Calculated properties

the gas-phase dissociation SnMe2F⁻ → SnMeF⁻ + CH3
functional: ωB97M-V//ωB97X-D3(BJ)
remark: not checked against measurements
dissociation energy D_0: 2.55 eV

O on N's site in a stack of amorphous SiO2 between TiN(001) electrodes with 1.7 more O per nm², in the electrode's outer plane at interface 1, at a site bonded to 5 Ti, 8.6×10¹³ per cm²
functional: PBEsol
remark: one site in one model; not checked against measurements
defect formation energy at the electrode Fermi level, referenced to O2 and N2 molecules: -2.23 eV

isolated Ir atom on free-standing monolayer 1H-MoS2 stretched biaxially by 4%, with two closest-spaced S vacancies on opposite faces, where it lands
functional: r²SCAN+rVV10
Ir Bader charge: -0.70 e
Hirshfeld-partitioned spin magnetization on Ir: 0.08 Bohr magnetons
spin moment of the whole cell (N↑ − N↓): 1 Bohr magnetons
minimum Ir–Mo distance: 2.36 angstrom

cubic ZnSe [F-43m, no. 216], Shockley partial of 30° character, Burgers vector 1/6⟨112⟩, line along ⟨110⟩, glide plane (111), core structure: glide set, unreconstructed, dipole array with cores 19 Å apart
functional: dielectric-dependent r²SCAN hybrid on r²SCAN geometries
remark: the same calculation in r2SCAN missed its lab check
average excess core energy per unit length of the Se and Zn cores over the most stable r2SCAN structure: 0.001 eV/Å

a-InGaZnO4 at a low density of 4.75 g/cm³, Ga atom (bonded to 4 O; 3.14 Å from the defect) at interstitial H (charge -1; as a hydroxyl; nearest metals Zn at 2.6 Å, Zn at 2.6 Å, In at 2.7 Å, Ga at 2.8 Å and Ga at 3.1 Å)
functional: HSE06 on r²SCAN geometries
remark: such values missed their lab check; a learned potential made the glass; metals trap two of the electrons, and in HSE06 such forms are almost never as stable as charge +1
⁷¹Ga quadrupole coupling constant (C_Q): -16.3 MHz

OH-covered a-SiO2 with 4.1 OH nm⁻², reaction O-H* + HfCl4 → O-HfCl3* + HCl (first ligand exchange), 1.45 nm² cell
functional: rev-vdW-DF2//r²SCAN+rVV10
remark: r2SCAN+rVV10 missed its lab check on barriers; one patch of a glass that a learned potential made; the reference surface relaxed to a lower form
energy barrier measured from the adsorbed state: 0.58 eV
transition state energy with respect to the isolated reactants: -0.44 eV
barrier for the back reaction of the adsorbed products: 0.26 eV
effective energy barrier including the desorption step (largest climb from any state to any later state): 0.61 eV

Ge(001)-2×1, otherwise covered with H, at −3.0% in-plane strain, reaction Cl* + H* → HCl(g) (recombinative desorption; both atoms leave one Ge atom) with both atoms from the first of two neighbouring top atoms that aren't dimerised (GeH-Cl and GeH-H), 2.41 nm² cell
functional: HSE06-D3(BJ)//r²SCAN+rVV10
remark: r2SCAN+rVV10 missed its lab check on barriers
activation energy: 1.95 eV
barrier for the back reaction of the adsorbed products: 0.78 eV

reaction Ti(N(CH3)2)2(HCl)(NH)Cl* → Ti(N(CH3)2)2(NH)Cl* + HCl* on N/Ti-terminated TiN(100)
functional: harmonic transition-state theory on optB88-vdW//rev-vdW-DF2
remark: the same calculation in rev-vdW-DF2 missed its lab check on barriers; freeing the products takes more than this barrier; only an estimate, as no saddle converged; a reactant or product has no intact minimum
log10 of the forward rate constant in s⁻¹ at 200 °C: 10.5
log10 of the forward rate constant in s⁻¹ at 300 °C: 10.9
log10 of the forward rate constant in s⁻¹ at 400 °C: 11.2

the gas-phase dissociative electron attachment e⁻ + CH3CF2CH3 → CH3CF2⁻ + CH3, parent molecule: 2,2-difluoropropane
functional: B2GP-PLYP-D3(BJ)//ωB97X-D3(BJ)
remark: not checked against measurements
0 K thermochemical limit for the reaction: 3.35 eV

tetragonal CuAl2 [I4/mcm, no. 140], unsupported (110) film with a thickness of 0.57 nm, made, 5 atomic layers, both faces Al-terminated and cut 1.35 Å above the next Al layer, with 4.9 H atoms/nm² adsorbed in an ordered layer on the top face
functional: RPBE on rescaled r²SCAN geometries
remark: this method missed its lab check on elements' work functions
mean work function φ (upper and lower surfaces): 4.34 eV

CHOH* on PhEt-covered Ru(0001) (1.3 PhEt nm⁻²), 1.59 nm² cell, PhEt: ethylbenzene
functional: optB88-vdW//rev-vdW-DF2
remark: the same calculation in rev-vdW-DF2 missed its lab check on clean surfaces; an adsorbed state may be short-lived; the clean surface's cell may differ in width
change in adsorbate binding energy from the clean surface (positive = weakened, negative = strengthened): 0.18 eV

gas-phase dissociative ionization e⁻ + HfEt(NMe2)2 → Hf(NMe2)2 + C2H5⁺ + 2 e⁻
functional: PBE0-D3(BJ)//ωB97X-D3(BJ)
remark: not checked against measurements
0 K thermochemical limit for the reaction: 10.95 eV